## La4S2TeSeH4 (space group C2/m), -0.75% (010) biaxial strain
SevenNet-0 (machine-learned potential) results
energy relative to the unstrained cell: 0.883 meV/atom
mean in-plane stress, positive in tension: -0.962 GPa

## rhombohedral barium metatitanate, uniaxially strained by +1.5% along [11-20], zero transverse strain
LDA results
energy relative to the unstrained cell: 2.523 meV/atom
uniaxial stress, positive in tension: 4.232 GPa

## ordered Ga0.75Al0.25P0.25As0.75 (space group Amm2), +0.75% (001) biaxial strain
MS-B86bl results
energy relative to the unstrained cell: 1.145 meV/atom
mean in-plane stress, positive in tension: 0.975 GPa

## CsRb2KS2 (space group P-4m2), +1.2% uniaxial strain along [100]
rev-vdW-DF2 results
energy relative to the unstrained cell: 0.257 meV/atom
uniaxial stress, positive in tension: 0.199 GPa

## Al6As5Sb (space group P3m1), +1.5% biaxial strain in the (0001) plane
GFN1-xTB (tight binding) results
energy relative to the unstrained cell: 3.778 meV/atom
mean in-plane stress, positive in tension: 1.776 GPa

## InGa4P5 (space group R3m), -1% uniaxial strain along [0001]
PBEsol results
energy relative to the unstrained cell: 0.990 meV/atom
uniaxial stress, positive in tension: -1.498 GPa

## lithium cadmium iodide (Li2CdI4) (space group P-42m), +2.4% (001) biaxial strain
r²SCAN+D3(BJ)-ATM results
energy relative to the unstrained cell: 1.282 meV/atom
mean in-plane stress, positive in tension: 0.224 GPa

## TiO2 (space group Pna21), -2% uniaxial strain along [010]
PBEsol results
energy relative to the unstrained cell: 1.042 meV/atom
uniaxial stress, positive in tension: -0.676 GPa